normally bonded Ge-Ge pair close to the interface in GeO₂-on-Ge(001) model 2, 0.0 Å from interface 1 on the Ge side | r2SCAN meta-GGA (remark: one site in one model; shallow levels aren't counted) | charge state stable for all Fermi levels in the Ge band gap: 0.00 e